With hybrid DFT (HSE06), we obtain for oxygen vacancy in amorphous InGaZnO4 (168-atom sample no. 8, Fermi level at the conduction band minimum, against ½O2) (remark: a learned potential made the glass; not checked against measurements; corrected for the glass's own relaxation; a lower path may be missing) a ΔEf(min) + ΔEm(long-range) for charge state +2 of 3.66 eV. With hybrid DFT (HSE06), we obtain for interstitial H in amorphous In-Ga oxide (In:Ga = 2:1) (180-atom sample no. 8, Fermi level at the conduction band minimum, against ½H2) (remark: a learned potential made the glass; the activation energy is too high, to judge by measurements) a ΔEf(min) + ΔEm(long-range) for charge state +1 of 0.14 eV. With DD-PBE0, we obtain for H interstitial in amorphous In-Ga-Zn-O (In:Ga:Zn = 1:1:2) (162-atom sample no. 7, Fermi level at the conduction band minimum, against ½H2) (remark: a learned potential made the glass; the activation energy is too high, to judge by measurements; corrected for the glass's own relaxation) a ΔEf(min) + ΔEm(long-range) for charge state +1 of 0.76 eV. With DFT (r2SCAN), we obtain for interstitial H in amorphous In-Zn oxide (In:Zn = 1:5) (150-atom sample no. 2, Fermi level at the conduction band minimum, against ½H2) (remark: a learned potential made the glass; the activation energy is too high, to judge by measurements) a ΔEf(min) + ΔEm(long-range) for charge state +1 of -0.18 eV. Calculations on oxygen vacancy in amorphous In–Ga–Zn–O (In:Ga:Zn = 2:3:1) (174-atom sample no. 2, Fermi level at the conduction band minimum, against ½O2) with HSE06 (relaxed in HSE06) (remark: a learned potential made the glass; not checked against measurements; corrected for the glass's own relaxation) yield a ΔEf(min) + ΔEm(long-range) for charge state +2 of 3.71 eV. With HISS, we obtain for an O vacancy in amorphous In-Ga-Zn oxide (In:Ga:Zn = 1:3:6) (154-atom sample no. 1, Fermi level at the conduction band minimum, against ½O2) (remark: a learned potential made the glass; not checked against measurements) a ΔEf(min) + ΔEm(long-range) for charge state +2 of 5.65 eV. Calculations on interstitial H in amorphous Ga2O3 (180-atom sample no. 4, Fermi level at the conduction band minimum, against ½H2) with HISS (remark: a learned potential made the glass; the activation energy is too high, to judge by measurements) yield a ΔEf(min) + ΔEm(long-range) for charge state +1 of 1.64 eV. With HISS, we obtain for oxygen vacancy in amorphous In–Ga–Zn–O (In:Ga:Zn = 5:1:3) (168-atom sample no. 2, Fermi level at the conduction band minimum, against ½O2) (remark: a learned potential made the glass; not checked against measurements; the highest saddle's energy is only estimated; corrected for the glass's own relaxation) a ΔEf(min) + ΔEm(long-range) for charge state +2 of 3.83 eV. With HSE06 (relaxed in HSE06), we obtain for V_O defect in amorphous Ga-Zn oxide, Ga/Zn = 5/1 (174-atom sample no. 4, Fermi level at the conduction band minimum, against ½O2) (remark: a learned potential made the glass; not checked against measurements) a ΔEf(min) + ΔEm(long-range) for charge state +2 of 5.36 eV. Calculations on interstitial H in amorphous In-Zn oxide (In:Zn = 1:3) (153-atom sample no. 5, Fermi level at the conduction band minimum, against ½H2) with DFT (r2SCAN) (remark: a learned potential made the glass; the activation energy is too high, to judge by measurements) yield a ΔEf(min) + ΔEm(long-range) for charge state +1 of -0.08 eV. With DFT (r2SCAN), we obtain for interstitial H in amorphous Ga-Zn oxide (Ga:Zn = 1:1) (162-atom sample no. 1, Fermi level at the conduction band minimum, against ½H2) (remark: a learned potential made the glass; the activation energy is too high, to judge by measurements) a ΔEf(min) + ΔEm(long-range) for charge state +1 of 0.60 eV. Calculations on hydrogen interstitial defect in a-In-Ga-O, In/Ga = 1/2 (180-atom sample no. 5, Fermi level at the conduction band minimum, against ½H2) with DFT (r2SCAN) (remark: a learned potential made the glass; the activation energy is too high, to judge by measurements) yield a ΔEf(min) + ΔEm(long-range) for charge state +1 of 0.40 eV. With DFT (r2SCAN), we obtain for V_O defect in amorphous In-Zn oxide, In/Zn = 1/1 (162-atom sample no. 5, Fermi level at the conduction band minimum, against ½O2) (remark: a learned potential made the glass; not checked against measurements; corrected for the glass's own relaxation) a ΔEf(min) + ΔEm(long-range) for charge state +2 of 2.69 eV. With DD-PBE0, we obtain for H interstitial in amorphous In-Ga-Zn-O (In:Ga:Zn = 2:2:1) (mean over samples, Fermi level at the conduction band minimum, against ½H2) (remark: a learned potential made the glass; the activation energy is too high, to judge by measurements) a ΔEf(min) + ΔEm(long-range) for charge state +1 of 0.70 eV. With DD-PBE0, we obtain for oxygen vacancy in amorphous In–Ga–Zn–O (In:Ga:Zn = 3:1:2) (168-atom sample no. 2, Fermi level at the conduction band minimum, against ½O2) (remark: a learned potential made the glass; not checked against measurements) a ΔEf(min) + ΔEm(long-range) for charge state +2 of 3.59 eV. Calculations on H interstitial in amorphous In-Ga-Zn-O (In:Ga:Zn = 4:1:1) (174-atom sample no. 4, Fermi level at the conduction band minimum, against ½H2) with DFT (r2SCAN) (remark: a learned potential made the glass; the activation energy is too high, to judge by measurements) yield a ΔEf(min) + ΔEm(long-range) for charge state +1 of -0.25 eV. With DFT (r2SCAN), we obtain for interstitial H in amorphous In-Ga-Zn oxide (In:Ga:Zn = 1:1:4) (156-atom sample no. 3, Fermi level at the conduction band minimum, against ½H2) (remark: a learned potential made the glass; the activation energy is too high, to judge by measurements) a ΔEf(min) + ΔEm(long-range) for charge state +1 of 0.07 eV. Calculations on oxygen vacancy in amorphous In–Ga–Zn–O (In:Ga:Zn = 2:1:3) (162-atom sample no. 3, Fermi level at the conduction band minimum, against ½O2) with DFT (r2SCAN) (remark: a learned potential made the glass; not checked against measurements; a lower path may be missing) yield a ΔEf(min) + ΔEm(long-range) for charge state +2 of 2.78 eV. Calculations on hydrogen interstitial defect in a-In-Zn-O, In/Zn = 2/1 (168-atom sample no. 6, Fermi level at the conduction band minimum, against ½H2) with DFT (r2SCAN) (remark: a learned potential made the glass; the activation energy is too high, to judge by measurements) yield a ΔEf(min) + ΔEm(long-range) for charge state +1 of -0.32 eV. Calculations on interstitial H in amorphous In-Ga-Zn oxide (In:Ga:Zn = 2:1:1) (171-atom sample no. 4, Fermi level at the conduction band minimum, against ½H2) with hybrid DFT (HSE06) (remark: a learned potential made the glass; the activation energy is too high, to judge by measurements) yield a ΔEf(min) + ΔEm(long-range) for charge state +1 of -0.05 eV. With HISS, we obtain for H interstitial in amorphous In-Ga-Zn-O (In:Ga:Zn = 1:3:2) (168-atom sample no. 4, Fermi level at the conduction band minimum, against ½H2) (remark: a learned potential made the glass; the activation energy is too high, to judge by measurements; the highest saddle's energy is only estimated) a ΔEf(min) + ΔEm(long-range) for charge state +1 of 0.92 eV. With HSE06 (relaxed in HSE06), we obtain for V_O defect in amorphous In-Ga oxide, In/Ga = 1/5 (180-atom sample no. 2, Fermi level at the conduction band minimum, against ½O2) (remark: a learned potential made the glass; not checked against measurements) a ΔEf(min) + ΔEm(long-range) for charge state +2 of 4.51 eV. Calculations on V_O defect in amorphous Ga-Zn oxide, Ga/Zn = 1/2 (156-atom sample no. 1, Fermi level at the conduction band minimum, against ½O2) with hybrid DFT (HSE06) (remark: a learned potential made the glass; not checked against measurements) yield a ΔEf(min) + ΔEm(long-range) for charge state +2 of 4.49 eV. With DFT (r2SCAN), we obtain for hydrogen interstitial (H_i) in amorphous In2O3 (180-atom sample no. 6, Fermi level at the conduction band minimum, against ½H2) (remark: a learned potential made the glass; the activation energy is too high, to judge by measurements) a ΔEf(min) + ΔEm(long-range) for charge state +1 of -0.39 eV.